{"compound": "rhombohedral Bi2 Ca1 O6 Ti1", "space_group": "R3", "method": "MS1", "remark": "doubtful", "effective mass of electrons [m_0]": 1.58}
{"compound": "monoclinic As1 In4 N2 P1", "space_group": "Cm", "method": "optPBE-vdW", "N(E) within ~0.4 eV of EF [states/eV per atom]": 0.164}